Relaxed structures from a DFT study of N on Se's site at the Se core of the 30° Shockley partial in ZnSe (F-43m)

They can include metastable forms and reference structures, such as a clean host or a free molecule. Learned potentials proposed many of the starting structures, and made any amorphous part.

The defect in the dipole's cell (NSe287Zn288, net moment 1 μB), relaxed in r2SCAN:
576
Lattice="21.4935 -19.6491 0.9503 20.2659 19.6491 -1.1305 0 0 16.0278" pbc="T T T"
Se 11 9.368 -0.524
Zn 27.226 10.263 -0.535
Se 27.222 12.686 -0.505
Se 15.695 6.12 -0.368
Zn 24.952 6.978 -0.415
Se 17.994 9.397 -0.375
Se 24.929 9.413 -0.437
Zn 13.322 10.18 -0.432
Zn 20.308 10.236 -0.378
Se 13.351 12.658 -0.431
Se 20.329 12.687 -0.359
Zn 15.684 13.465 -0.363
Zn 22.646 13.574 -0.398
Zn 22.721 3.688 -0.264
Se 22.661 6.132 -0.348
Zn 18.007 6.939 -0.34
Se 22.723 16.013 -0.33
Zn 18.083 16.759 -0.276
Se 20.436 2.854 -0.238
Se 25.244 -0.427 -0.064
Zn 13.69 0.386 -0.075
Zn 20.603 0.407 -0.076
Zn 27.489 0.464 -0.091
Se 16.152 -3.688 0.142
Se 23.113 -3.687 0.098
Zn 18.444 -2.866 0.085
Zn 25.422 -2.886 0.127
Se 30.201 -3.63 0.236
Zn 11.521 -2.89 0.239
Se 13.908 -6.959 0.319
Se 27.862 -6.959 0.258
Zn 30.182 -6.137 0.332
Zn 9.289 -6.215 0.482
Se 9.281 -3.815 0.496
Zn 32.554 -2.915 0.574
Se 37.231 -3.719 0.657
Zn 4.708 -2.368 0.77
N 4.731 -0.412 0.842
Se 39.704 -0.43 0.801
Se 32.77 -0.416 0.851
Zn 2.919 0.266 0.917
Zn 37.432 0.416 0.852
Se 37.592 2.865 1.054
Zn 5.148 3.674 1.23
Zn 33.086 3.797 1.198
Se 33.066 6.212 1.264
Zn 30.743 0.671 1.402
Zn 7.52 6.889 1.421
Se 9.924 2.809 1.504
Se 30.755 3.037 1.45
Zn 28.408 7.04 1.453
Se 28.401 9.463 1.458
Zn 26.049 13.568 1.481
Zn 12.235 3.639 1.626
Se 12.19 6.108 1.557
Se 26.13 6.163 1.585
Zn 14.508 6.92 1.623
Se 14.501 9.387 1.581
Se 21.465 9.403 1.623
Zn 16.823 10.201 1.625
Zn 23.768 10.246 1.57
Se 16.843 12.661 1.639
Se 23.761 12.684 1.591
Zn 19.169 13.49 1.646
Se 16.955 2.857 1.739
Se 23.897 2.858 1.749
Zn 26.159 3.729 1.662
Se 19.188 6.127 1.67
Zn 21.49 6.956 1.653
Se 19.219 15.942 1.718
Zn 21.552 16.796 1.667
Zn 19.254 3.675 1.754
Se 21.781 -0.421 1.943
Se 28.709 -0.408 1.938
Zn 10.217 0.386 1.89
Zn 17.135 0.409 1.925
Zn 24.061 0.414 1.922
Se 8.016 -0.565 1.972
Se 14.853 -0.417 1.963
Se 24.316 -16.846 2.114
Zn 19.661 -15.955 2.133
Se 19.623 -3.684 2.098
Zn 14.971 -2.862 2.135
Zn 21.925 -2.874 2.09
Se 19.707 -13.498 2.207
Se 26.67 -13.509 2.249
Zn 22.04 -12.691 2.197
Se 22.043 -10.228 2.215
Zn 17.415 -9.391 2.245
Zn 24.365 -9.421 2.237
Se 24.352 -6.953 2.198
Se 17.379 -6.946 2.223
Zn 26.673 -6.158 2.245
Zn 19.688 -6.136 2.181
Se 26.636 -3.68 2.152
Zn 28.958 -2.898 2.196
Zn 15.125 -12.639 2.286
Se 29.021 -10.269 2.332
Se 15.1 -10.205 2.319
Zn 12.733 -6.133 2.322
Se 12.687 -3.698 2.255
Zn 31.335 -9.445 2.413
Se 31.351 -6.954 2.356
Zn 5.717 0.229 2.421
Zn 10.453 -9.385 2.469
Se 10.434 -6.961 2.505
Zn 33.687 -6.179 2.517
Zn 8.089 -2.914 2.462
Se 33.733 -3.696 2.579
Se 5.762 -3.65 2.647
Zn 36.092 -2.901 2.663
Se 36.242 -0.433 2.84
Zn 40.93 0.409 2.788
Se 1.453 -0.407 2.877
Zn 34 0.464 2.877
Zn 36.488 3.717 3.069
Se 6.288 2.727 3.189
Se 34.157 2.891 3.179
Zn 31.91 7.031 3.284
Zn 8.624 3.532 3.435
Se 8.67 6.046 3.442
Se 29.588 6.242 3.443
Zn 29.554 3.834 3.469
Zn 10.985 6.889 3.542
Se 11.003 9.379 3.483
Zn 27.229 10.297 3.465
Se 27.209 12.731 3.481
Se 15.697 6.122 3.64
Zn 24.956 6.989 3.591
Se 17.99 9.392 3.632
Se 24.936 9.427 3.567
Zn 13.326 10.188 3.576
Zn 20.304 10.22 3.63
Se 13.354 12.664 3.575
Se 20.313 12.669 3.648
Zn 15.688 13.47 3.642
Zn 22.629 13.515 3.608
Se 13.451 2.85 3.67
Se 27.334 2.892 3.671
Zn 15.759 3.662 3.726
Zn 22.724 3.692 3.744
Se 22.666 6.138 3.659
Zn 18.009 6.936 3.668
Se 22.666 15.955 3.673
Zn 18.085 16.767 3.725
Se 20.438 2.856 3.772
Se 11.37 -0.438 3.933
Se 18.311 -0.415 3.943
Se 25.245 -0.426 3.944
Zn 13.652 0.403 3.938
Zn 20.598 0.408 3.929
Zn 27.489 0.467 3.916
Se 20.797 -16.783 4.122
Zn 23.155 -15.997 4.089
Se 16.144 -3.68 4.144
Se 23.116 -3.687 4.107
Zn 18.44 -2.864 4.09
Zn 25.425 -2.886 4.135
Se 23.184 -13.52 4.191
Zn 18.573 -12.669 4.217
Zn 25.508 -12.695 4.239
Se 18.568 -10.218 4.244
Se 25.529 -10.224 4.248
Zn 20.887 -9.409 4.218
Se 20.86 -6.952 4.188
Zn 16.207 -6.125 4.225
Zn 23.174 -6.149 4.194
Se 30.202 -3.626 4.243
Zn 11.496 -2.874 4.244
Se 16.249 -13.488 4.278
Zn 13.938 -9.381 4.329
Zn 27.857 -9.432 4.316
Se 13.904 -6.947 4.318
Se 27.862 -6.947 4.264
Zn 30.184 -6.132 4.339
Se 11.624 -10.193 4.454
Zn 9.249 -6.087 4.499
Se 9.199 -3.648 4.519
Zn 32.555 -2.912 4.58
Se 37.235 -3.714 4.663
Zn 4.727 -2.839 4.719
Se 4.884 -0.395 4.739
Se 39.721 -0.422 4.784
Zn 37.442 0.415 4.85
Se 32.77 -0.414 4.858
Zn 2.589 0.386 4.909
Se 37.597 2.864 5.058
Zn 5.135 3.64 5.144
Zn 33.087 3.799 5.203
Se 33.067 6.215 5.267
Zn 30.744 0.675 5.409
Zn 7.5 6.914 5.407
Se 9.902 2.819 5.498
Se 30.755 3.04 5.456
Zn 28.408 7.05 5.456
Se 28.397 9.475 5.457
Zn 26.077 13.53 5.52
Zn 12.216 3.642 5.634
Se 12.188 6.112 5.565
Se 26.131 6.166 5.591
Zn 14.507 6.92 5.631
Se 14.5 9.387 5.588
Se 21.465 9.4 5.632
Zn 16.821 10.199 5.632
Zn 23.771 10.241 5.58
Se 16.839 12.66 5.647
Se 23.77 12.68 5.604
Zn 26.159 3.732 5.669
Se 19.186 6.125 5.68
Zn 21.489 6.953 5.662
Zn 19.163 13.486 5.655
Se 19.21 15.94 5.723
Zn 21.541 16.78 5.687
Se 16.952 2.855 5.751
Se 23.898 2.858 5.756
Zn 19.252 3.673 5.764
Se 21.777 -0.421 5.947
Se 28.71 -0.406 5.945
Zn 10.238 0.388 5.897
Zn 17.117 0.404 5.925
Zn 24.058 0.414 5.928
Se 14.829 -0.412 5.962
Se 24.269 -16.795 6.114
Zn 19.665 -15.954 6.13
Se 19.62 -3.683 6.103
Zn 14.955 -2.858 6.135
Zn 21.922 -2.874 6.096
Se 19.71 -13.499 6.212
Se 26.663 -13.527 6.234
Zn 22.041 -12.692 6.194
Se 22.047 -10.228 6.221
Zn 24.368 -9.42 6.249
Se 24.355 -6.952 6.208
Se 17.377 -6.944 6.227
Zn 19.687 -6.135 6.187
Se 12.668 -3.69 6.249
Se 26.638 -3.679 6.161
Zn 28.96 -2.896 6.204
Zn 15.126 -12.635 6.291
Se 29.015 -10.251 6.334
Se 15.1 -10.201 6.323
Zn 17.415 -9.389 6.25
Zn 26.675 -6.158 6.257
Zn 12.727 -6.123 6.321
Zn 31.336 -9.442 6.421
Se 31.352 -6.951 6.363
Zn 10.445 -9.363 6.46
Se 10.418 -6.933 6.48
Zn 33.688 -6.177 6.524
Se 33.734 -3.694 6.586
Zn 8.119 -2.844 6.618
Se 5.816 -3.685 6.722
Zn 36.093 -2.899 6.669
Se 36.248 -0.431 6.84
Zn 40.883 0.413 6.805
Zn 5.95 0.461 6.818
Se 1.406 -0.414 6.921
Se 8.181 -0.43 6.9
Zn 34.003 0.463 6.88
Zn 36.489 3.717 7.072
Se 6.27 2.889 7.202
Se 34.158 2.891 7.182
Zn 31.907 7.037 7.284
Zn 8.647 3.638 7.432
Se 8.662 6.114 7.434
Se 29.586 6.247 7.447
Zn 29.553 3.838 7.474
Se 11.005 9.384 7.492
Zn 27.23 10.271 7.482
Se 27.22 12.698 7.513
Se 15.689 6.121 7.65
Zn 10.994 6.897 7.556
Zn 24.953 6.98 7.6
Se 17.985 9.389 7.64
Se 24.933 9.416 7.578
Zn 13.327 10.187 7.585
Zn 20.299 10.215 7.637
Se 13.352 12.663 7.583
Zn 22.626 13.504 7.619
Se 13.443 2.846 7.671
Se 27.334 2.893 7.677
Zn 15.749 3.663 7.737
Se 22.662 6.132 7.667
Zn 18.002 6.933 7.677
Se 20.308 12.666 7.655
Zn 15.684 13.467 7.651
Se 22.656 15.948 7.684
Zn 18.077 16.764 7.736
Se 20.435 2.853 7.78
Zn 22.721 3.687 7.752
Se 18.3 -0.416 7.944
Se 25.245 -0.426 7.949
Zn 20.589 0.404 7.933
Zn 27.489 0.467 7.923
Se 11.435 -0.44 7.965
Zn 13.687 0.41 7.989
Se 20.784 -16.781 8.132
Zn 23.128 -15.964 8.115
Se 16.134 -3.68 8.142
Se 23.115 -3.688 8.113
Zn 18.43 -2.865 8.094
Zn 25.424 -2.886 8.142
Se 23.182 -13.501 8.202
Zn 18.575 -12.669 8.222
Zn 25.521 -12.713 8.243
Se 18.568 -10.218 8.248
Zn 20.888 -9.411 8.224
Se 20.86 -6.953 8.193
Zn 23.174 -6.15 8.203
Zn 16.2 -6.123 8.227
Se 16.25 -13.488 8.281
Se 25.533 -10.237 8.257
Zn 13.933 -9.379 8.332
Zn 27.86 -9.441 8.334
Se 27.863 -6.953 8.275
Se 13.896 -6.945 8.317
Zn 30.184 -6.133 8.348
Se 30.203 -3.627 8.251
Zn 11.515 -2.859 8.276
Se 11.617 -10.187 8.445
Zn 9.271 -6.144 8.524
Se 9.249 -3.726 8.581
Zn 32.557 -2.912 8.589
Se 37.23 -3.717 8.671
Zn 4.707 -2.839 8.755
Se 39.703 -0.424 8.804
Se 4.821 -0.392 8.857
Se 32.775 -0.414 8.865
Zn 37.427 0.416 8.861
Zn 2.548 0.418 8.953
Zn 9.357 0.291 9.098
Se 37.59 2.866 9.067
Zn 5.12 3.659 9.23
Zn 33.087 3.796 9.206
Se 33.067 6.212 9.266
Zn 30.746 0.671 9.413
Se 9.804 2.76 9.428
Se 30.755 3.037 9.459
Zn 7.515 6.889 9.453
Zn 28.406 7.042 9.468
Se 28.397 9.464 9.476
Zn 26.068 13.516 9.541
Zn 12.158 3.544 9.637
Se 12.16 6.048 9.57
Se 26.128 6.161 9.6
Zn 14.473 6.888 9.641
Se 14.487 9.363 9.595
Se 21.459 9.393 9.639
Zn 16.808 10.186 9.641
Zn 23.765 10.231 9.59
Se 23.761 12.667 9.613
Zn 26.158 3.727 9.676
Se 19.181 6.121 9.686
Zn 21.484 6.948 9.669
Se 16.831 12.649 9.654
Zn 19.156 13.478 9.665
Se 19.201 15.933 9.732
Zn 21.533 16.772 9.707
Se 16.947 2.851 9.758
Se 23.897 2.855 9.763
Zn 19.245 3.67 9.772
Se 21.776 -0.423 9.949
Zn 17.123 0.401 9.941
Zn 24.057 0.411 9.933
Se 14.847 -0.418 9.998
Se 28.711 -0.408 9.951
Se 24.254 -16.775 10.127
Zn 19.656 -15.951 10.144
Se 19.616 -3.685 10.105
Zn 14.953 -2.863 10.144
Zn 21.919 -2.876 10.1
Se 19.708 -13.497 10.221
Zn 22.039 -12.686 10.211
Se 22.045 -10.224 10.231
Se 24.355 -6.959 10.215
Se 17.374 -6.945 10.228
Zn 19.684 -6.137 10.191
Se 26.637 -3.682 10.168
Zn 28.959 -2.898 10.211
Se 26.664 -13.518 10.261
Zn 15.126 -12.638 10.295
Se 15.098 -10.203 10.323
Zn 17.413 -9.39 10.254
Zn 24.372 -9.43 10.258
Zn 26.673 -6.161 10.265
Zn 12.731 -6.122 10.331
Se 12.677 -3.697 10.277
Se 29.018 -10.268 10.353
Zn 31.334 -9.447 10.433
Se 31.35 -6.955 10.372
Zn 10.451 -9.392 10.47
Se 10.435 -6.971 10.502
Zn 33.686 -6.18 10.533
Se 33.734 -3.697 10.594
Zn 8.1 -2.849 10.613
Se 5.799 -3.709 10.743
Zn 36.092 -2.899 10.68
Zn 40.866 0.413 10.828
Se 1.382 -0.421 10.944
Se 36.248 -0.431 10.857
Zn 5.977 0.349 10.945
Zn 34.004 0.464 10.892
Se 8.192 -0.495 11.006
Zn 36.487 3.718 11.084
Se 6.254 2.821 11.242
Se 34.156 2.892 11.191
Zn 31.912 7.016 11.29
Zn 8.641 3.483 11.452
Zn 29.554 3.827 11.48
Se 8.671 6.014 11.458
Se 29.588 6.234 11.454
Se 10.999 9.362 11.496
Zn 27.223 10.276 11.496
Se 27.208 12.701 11.541
Zn 10.979 6.869 11.554
Zn 24.952 6.979 11.608
Se 17.979 9.381 11.646
Se 24.929 9.415 11.588
Zn 13.321 10.177 11.59
Zn 20.293 10.21 11.644
Se 13.35 12.654 11.59
Zn 22.618 13.503 11.627
Se 13.415 2.802 11.676
Se 27.333 2.888 11.684
Zn 15.712 3.64 11.733
Se 15.679 6.104 11.653
Se 22.661 6.132 11.674
Zn 17.991 6.924 11.681
Se 20.302 12.659 11.662
Zn 15.683 13.464 11.659
Se 22.648 15.939 11.695
Zn 18.08 16.764 11.749
Se 20.436 2.852 11.785
Zn 22.721 3.687 11.758
Zn 20.601 0.405 11.939
Zn 27.488 0.463 11.928
Se 11.381 -0.493 11.996
Se 18.318 -0.418 11.952
Se 25.243 -0.428 11.955
Zn 13.6 0.329 12.008
Se 20.778 -16.78 12.142
Zn 23.121 -15.962 12.143
Se 16.144 -3.686 12.149
Se 23.112 -3.689 12.118
Zn 18.436 -2.867 12.101
Zn 25.421 -2.888 12.148
Se 23.179 -13.5 12.216
Zn 18.572 -12.669 12.233
Zn 20.885 -9.411 12.235
Se 20.856 -6.953 12.2
Zn 23.17 -6.152 12.207
Zn 16.205 -6.128 12.235
Se 16.247 -13.487 12.289
Zn 25.521 -12.72 12.274
Se 18.564 -10.217 12.256
Se 25.532 -10.242 12.271
Zn 13.938 -9.389 12.337
Zn 27.859 -9.445 12.345
Se 13.905 -6.957 12.323
Se 27.862 -6.957 12.283
Se 30.201 -3.63 12.258
Zn 11.529 -2.843 12.326
Zn 30.182 -6.136 12.356
Se 11.626 -10.212 12.452
Zn 9.266 -6.169 12.528
Se 9.259 -3.766 12.57
Zn 32.555 -2.914 12.596
Se 37.231 -3.719 12.679
Zn 4.708 -2.849 12.789
Se 39.715 -0.425 12.835
Se 32.772 -0.416 12.872
Zn 37.437 0.414 12.878
Se 4.802 -0.416 12.979
Zn 2.536 0.388 12.977
Se 37.592 2.865 13.076
Zn 33.086 3.796 13.218
Zn 5.131 3.599 13.279
Se 33.065 6.211 13.282
Zn 30.743 0.669 13.422
Zn 7.515 6.862 13.444
Se 9.878 2.742 13.521
Se 30.754 3.035 13.469
Zn 28.406 7.029 13.472
Se 28.399 9.45 13.478
Zn 12.187 3.596 13.641
Se 12.176 6.079 13.577
Se 26.127 6.156 13.606
Zn 14.491 6.902 13.645
Se 14.494 9.373 13.602
Se 21.46 9.398 13.645
Zn 16.814 10.192 13.648
Zn 23.764 10.241 13.597
Se 23.758 12.677 13.623
Zn 26.05 13.563 13.564
Zn 26.158 3.724 13.683
Se 19.182 6.124 13.69
Zn 21.485 6.952 13.675
Se 16.837 12.654 13.661
Zn 19.162 13.484 13.675
Se 19.211 15.936 13.74
Zn 21.543 16.789 13.726
Se 16.948 2.853 13.754
Se 23.896 2.854 13.77
Zn 19.245 3.673 13.773
Zn 10.169 0.273 13.928
Zn 17.15 0.407 13.945
Zn 24.059 0.41 13.941
Se 14.886 -0.432 13.988
Se 21.779 -0.423 13.96
Se 28.708 -0.409 13.958
Se 24.253 -16.794 14.136
Se 19.619 -3.684 14.115
Zn 21.921 -2.876 14.108
Zn 19.661 -15.954 14.161
Se 19.706 -13.498 14.23
Zn 22.039 -12.695 14.23
Se 22.043 -10.23 14.24
Se 24.351 -6.956 14.221
Se 17.374 -6.945 14.24
Zn 19.684 -6.136 14.2
Se 26.635 -3.682 14.174
Zn 14.977 -2.871 14.158
Zn 28.957 -2.899 14.217
Se 26.668 -13.558 14.279
Zn 15.123 -12.638 14.305
Se 15.096 -10.204 14.336
Zn 17.411 -9.39 14.264
Zn 24.366 -9.425 14.263
Zn 12.743 -6.158 14.343
Zn 26.671 -6.161 14.27
Se 12.71 -3.735 14.288
Se 29.018 -10.289 14.355
Zn 31.331 -9.457 14.435
Se 31.349 -6.963 14.377
Zn 10.458 -9.423 14.474
Se 10.45 -7.008 14.494
Zn 33.684 -6.184 14.538
Se 33.732 -3.7 14.601
Zn 8.081 -2.954 14.573
Zn 36.091 -2.902 14.686
Se 5.757 -3.665 14.817
Se 8.028 -0.56 14.838
Se 36.242 -0.434 14.863
Zn 40.914 0.409 14.857
Zn 34 0.463 14.898
Se 1.428 -0.417 15
Zn 36.486 3.717 15.091
Se 34.155 2.891 15.2
Zn 5.705 0.229 15.298
Se 6.264 2.749 15.289
Zn 31.909 7.025 15.306
Zn 8.631 3.503 15.47
Zn 29.554 3.829 15.49
Se 8.669 6.024 15.468
Se 29.587 6.237 15.464
Zn 10.98 6.876 15.559
Se 13.448 2.837 15.682
Se 27.334 2.889 15.692
Zn 15.75 3.659 15.739
Se 11.441 -0.463 15.999
Se 18.32 -0.417 15.968
Se 20.792 -16.782 16.154
Zn 23.152 -15.999 16.173
Se 23.185 -13.523 16.227
Zn 18.571 -12.669 16.241
Zn 20.884 -9.41 16.24
Se 20.857 -6.952 16.208
Zn 16.208 -6.13 16.248
Zn 23.17 -6.149 16.214
Se 16.246 -13.488 16.298
Zn 25.516 -12.714 16.265
Se 18.564 -10.217 16.264
Se 25.53 -10.237 16.27
Zn 27.86 -9.448 16.341
Zn 13.937 -9.392 16.353
Se 11.622 -10.201 16.477
